Compound & System & Functional & Remark & Result \\
\hline
substrate-free Hf0.5Zr0.5O2 film with a thickness of 4 cation layers, cut parallel to the (010) plane of the polar Pca21 crystal & polarization along the c axis, alternating Hf/Zr layers, coverage of 2 H2O per 27 Å² on each surface & HSE06 on r²SCAN+rVV10 geometries & not checked against measurements; sensitive to the arrangement of H; the k-mesh can miss a band edge & energy from the valence band maximum to the vacuum level (average of both surfaces) 7.87 eV; E_vac − E_CBM averaged over both faces 2.05 eV; calculated VBM–CBM gap (counting any surface states) 5.8 eV \\
free-standing HfO2 slab (parent phase: tetragonal P42/nmc, orientation: (101), cation layers: 5) & indices for (a, b, c) = (3.6, 3.6, 5.2) Å, 1 NH3(ads) per 45 Å² on each side & one-shot HSE06 on r²SCAN+rVV10 orbitals and geometries & not checked against measurements; it may have no barrier to the lower form; sensitive to the arrangement of H; only metastable; the k-mesh can miss a band edge & energy from the valence band maximum to the vacuum level (average of both surfaces) 6.52 eV; E_vac − E_CBM averaged over both faces 0.56 eV; calculated VBM–CBM gap (counting any surface states) 6.0 eV \\
substrate-free film of 6 cation layers cut parallel to (10-10) from a wurtzite-type ZnO crystal (P63mc) & 2×1 lateral supercell (A = 34 Å²), top and bottom surfaces each carrying 1 H2O & one-shot HSE06 on r²SCAN+rVV10 orbitals and geometries & this method missed its lab check; sensitive to the arrangement of H; the k-mesh can miss a band edge & depth of the bulk valence band maximum below the average of the two surface vacuum levels 6.96 eV \\
substrate-free ZrO2 film with a thickness of 4 cation layers, cut parallel to the (010) plane of the polar Pca21 crystal & polar along c, both faces bare & HSE06 on r²SCAN+rVV10 geometries & not checked against measurements; the k-mesh can miss a band edge & energy from the valence band maximum to the vacuum level (average of both surfaces) 8.11 eV; E_vac − E_CBM averaged over both faces 2.95 eV; calculated VBM–CBM gap (counting any surface states) 5.2 eV \\
isolated slab of 4 cation layers cleaved from bulk rutile TiO2 (P42/mnm) along the (110) plane & both in-plane lattice parameters strained by -2%, bare faces & HSE06 on r²SCAN+rVV10 geometries & not checked against measurements; the k-mesh can miss a band edge & energy from the valence band maximum to the vacuum level (average of both surfaces) 8.65 eV; E_vac − E_CBM averaged over both faces 4.91 eV; calculated VBM–CBM gap (counting any surface states) 3.7 eV \\
(-201)-oriented freestanding β-Ga2O3 (C2/m) film 6 cation layers thick & Miller indices referred to a 12.2 × 3.0 × 5.8 Å cell, 2×1 surface cell, 6 H2O adsorbed per 45 Å² cell on each surface & one-shot HSE06 on r²SCAN+rVV10 orbitals and geometries & this method missed its lab check; some molecules are loosely bound and turn easily; sensitive to the arrangement of H; the k-mesh can miss a band edge & depth of the bulk valence band maximum below the average of the two surface vacuum levels 7.89 eV \\
a free-standing (-201) film of 10 cation layers cut from θ (C2/m) Al2O3 & indexed on a 11.8 × 2.9 × 5.6 Å cell, bare & one-shot HSE06 on r²SCAN+rVV10 orbitals and geometries & this method missed its lab check; the k-mesh can miss a band edge & depth of the bulk valence band maximum below the average of the two surface vacuum levels 9.20 eV \\
freestanding (-111)-oriented monoclinic HfO2 (P21/c) thin film with a thickness of 6 cation layers & bare slab, 1 Be_Hf + 1 V_O per 44 Å² cell, Be in the topmost cation layer & one-shot HSE06 on r²SCAN+rVV10 orbitals and geometries & not checked against measurements; the k-mesh can miss a band edge & ionization energy of the surface near the dopants 7.84 eV; ionization energy I of the face farther from the dopants 7.52 eV; electron affinity (EA) at the face closest to the dopants 2.50 eV; E_EA at the face opposite the dopant side 2.18 eV; calculated VBM–CBM gap (counting any surface states) 5.3 eV \\
unsupported (110) nanosheet of 6 cation layers taken from cubic rock-salt AlN (Fm-3m) & no adsorbates & HSE06 on r²SCAN+rVV10 geometries & not checked against measurements; the k-mesh can miss a band edge & energy from the valence band maximum to the vacuum level (average of both surfaces) 5.21 eV; E_vac − E_CBM averaged over both faces 2.98 eV; calculated VBM–CBM gap (counting any surface states) 2.2 eV \\
isolated slab of 8 cation layers cleaved from bulk rutile SnO2 (P42/mnm) along the (001) plane & no adsorbates & r²SCAN+rVV10 & not checked against measurements; the k-mesh can miss a band edge & energy from the valence band maximum to the vacuum level (average of both surfaces) 6.71 eV; E_vac − E_CBM averaged over both faces 5.53 eV; calculated VBM–CBM gap (counting any surface states) 1.2 eV \\
freestanding (-111)-oriented monoclinic HfO2 (P21/c) thin film with a thickness of 6 cation layers & bare slab, 2 Nd_Hf + 1 V_O per 44 Å² cell, Nd in the topmost cation layer & one-shot HSE06 on r²SCAN+rVV10 orbitals and geometries & not checked against measurements; the k-mesh can miss a band edge; 4f levels left out & ionization energy of the surface near the dopants 6.19 eV; ionization energy I of the face farther from the dopants 7.60 eV; electron affinity (EA) at the face closest to the dopants 1.36 eV; E_EA at the face opposite the dopant side 2.78 eV; calculated VBM–CBM gap (counting any surface states) 4.8 eV \\
a free-standing (110) film of 4 cation layers cut from rutile (P42/mnm) GeO2 & bare & one-shot HSE06 on r²SCAN+rVV10 orbitals and geometries & not checked against measurements; the k-mesh can miss a band edge & energy from the valence band maximum to the vacuum level (average of both surfaces) 9.16 eV; E_vac − E_CBM averaged over both faces 5.78 eV; calculated VBM–CBM gap (counting any surface states) 3.4 eV \\